Calculated properties

With HSE06, on the structure from r2SCAN+U, of the electrons alone, at long wavelengths, we obtain for NiTeO4 (P2_1/c) a n (HSE06) of 2.073 and a HSE06-calculated refractive-index anisotropy Δn of 0.090.

Calculations on zinc tungstate (P2/c) with HSE06, on the structure from r2SCANh, of the electrons alone, at long wavelengths yield a n (HSE06) of 2.121 and a HSE06-calculated refractive-index anisotropy Δn of 0.139. Measurements on it find a refractive index of 2.2.

With HSE06, on the structure from r2SCAN, of the electrons alone, at long wavelengths, we obtain for Ca3Ru2O9 (P-1) a n (HSE06) of 2.110 and a HSE06-calculated refractive-index anisotropy Δn of 0.194.